Calculated properties

SrLaIr2Ge4 in Amm2, no. 38 / r²SCAN / volume: 21.1 Å³/atom
CaYAgSe3 in C2/m, no. 12 / r²SCAN / volume: 24.9 Å³/atom
Y4Rh2Ag in R-3m, no. 166 / r²SCAN / volume: 23.5 Å³/atom
CaIr4B4 in P42/n, no. 86 / r²SCAN / volume: 12.7 Å³/atom
Ta2Rh2InSb in I-42d / r²SCAN / volume: 19.4 Å³/atom
Ca4Al6CrO16 in I-4, no. 82 / r²SCAN / volume: 14.8 Å³/atom
LaRhIrGe2 in P4/nmm, no. 129 / r²SCAN / volume: 18.7 Å³/atom
Ag2Au6Sn in C2/m, no. 12 / r²SCAN / volume: 18.3 Å³/atom
alpha-ThSi2-type lanthanum digermanide / r²SCAN / volume: 24.1 Å³/atom
NbV2Ga in P4/mmm / r²SCAN / volume: 15.2 Å³/atom
Sr2Pd9Sn4 in P-3m1, no. 164 / r²SCAN / volume: 20.4 Å³/atom
Gd2Co12P7 in P-6 / r²SCAN / volume: 11.9 Å³/atom